Q: What does r2SCAN give for Mg2BeO3 in #36?
A: The heat of formation is -2.87 eV atom⁻¹.

Q: What does r2SCAN give for K2O in #141?
A: The heat of formation is -1.08 eV atom⁻¹.
In experiments on K2O (cubic, Fm-3m), the formation enthalpy is -363 kJ/mol, or -1.25 eV/atom.